1. triclinic CuPtF$_6$ in P$\bar{1}$, No. 2: r²SCAN+U volume 12.1 A^3/atom
2. rhombohedral SrThN$_2$ in R$\bar{3}$m, No. 166, temperature: 600, bands: hse06, carriers: holes, doping: 19: perturbation theory (r²SCAN) ε$_∞$ used in AMSET 6.9
3. MoBO₃ in C2/c: r²SCAN+U calculated minimum vertical gap between the valence and conduction bands 3.81 eV, bandgap calculated with spin–orbit coupling (SOC) 3.71 eV
4. BaSnGeSbAs in P42, temperature: 300, bands: hse06, doping: 19: r²SCAN's bands fitted to HSE06's (with spin-orbit coupling) bandgap of the input band structure (HSE06 with spin-orbit coupling, negative if the bands overlap) 0.44 eV
5. 1T-VSe2 in P-3m1: r²SCAN+rVV10 (remark: the magnetic order is undecided) magnetic moment 0.36 μB per atom
6. Ga4SnSb2Se in I-42m: G0W0@r²SCAN (with r²SCAN's spin-orbit coupling added) calculated direct QP gap (G₀W₀+SOC) 0.49 eV, calculated energy of the minimum direct gap above E$_g$ in G₀W₀ with SO coupling 0.00 eV
7. cubic Cs$_2$Zn$_3$Sn$_2$ (110) in I2$_1$3, No. 199: r2SCAN (remark: may be polar) surface formation energy 0.32 J/m^2
8. rhombohedral Os$_3$IrSi$_4$ in R3, No. 146: r2SCAN bulk modulus 171 GPa
9. tetragonal CsLiZn$_2$Te$_3$ in P4$_2$/mmc, No. 131: r²SCAN+rVV10 dn_avg/dP 7.61 10⁻³ per GPa, highest AO figure of merit for longitudinal acoustic waves 24.68 10⁻¹⁵ s³/kg, maximum Brillouin figure of merit n⁷p²/(ρv) 499.4 10⁻⁹ m² s/kg
10. hexagonal CoCu$_3$ in P$\bar{6}$m2, No. 187: r2SCAN mass density 9.14 g/cm3, signed distance to the hull of all other phases (positive above) 79 meV atom⁻¹, cohesive energy E$_c$ 4.02 eV/atom, total density of states (TDOS) at E$_F$ 0.52 per eV per atom
11. cubic Ba$_2$Hf$_2$Si$_3$O$_{12}$ in P2$_1$3, No. 198: r2SCAN calculated band gap 5.21 eV
12. Fe5Ni4Si18 in I4/mmm: r2SCAN volume 12.7 A^3/atom
13. cubic Li$_7$MgCu$_4$Ge$_3$Si in P$\bar{4}$3m, No. 215: r²SCAN+rVV10 lowest plasma energy E$_p$ over electric-field directions 6.06 eV, plasma frequency anisotropy ω$_p$,mid/ω$_p$,max along the principal axes 1, integrated solar absorptance A$_{sol}$ of an optically flat surface 35 %, light transmittance τ$_v$ of a layer of thickness 10 nm under daylight illumination 88 %, negative of the ratio of the real to the imaginary part of the permittivity at 633 nm 1.64, reflectance R at λ = 633 nm 60 %
14. Re3TcRu2B9 in P3m1: r2SCAN volume 9.5 A^3/atom
15. Sn3Ge4Si in C2, temperature: 300, mass of: Si, mass: 118.7: Boltzmann equation in r²SCAN+rVV10, with Si's mass set to 118.7 wave-like tunneling fraction of the lattice thermal conductivity at room temperature from the Boltzmann transport equation in r2SCAN with the mass of one element altered 0.89 %, Γ$_{4ph}$/Γ$_{total}$ of heat-carrying phonons at room temperature (r2SCAN, BTE, mass of one element changed) 11.2 %, mean free path Λ$_{50}$ at which the normalized cumulative κ$_{lat}$ reaches 0.5 (r²SCAN BTE, one element's mass modified, T = 300 K) 442.9 nm, lattice thermal conductivity along the a axis at room temperature from the Boltzmann transport equation in r2SCAN with the atomic mass of one element changed 25.94 W/m·K, κ$_L$ along b at room temperature (r2SCAN, phonon BTE, modified mass for one element) 24.60 W/m·K, r²SCAN Boltzmann transport lattice thermal conductivity κ$_{lat}$ along c at room temperature with an artificial mass for one element 25.21 W/m·K
16. trigonal La$_{14}$Ti$_{12}$O$_{45}$ (10$\bar{1}$0) in P$\bar{3}$, No. 147: r2SCAN surface formation energy 1.25 J/m^2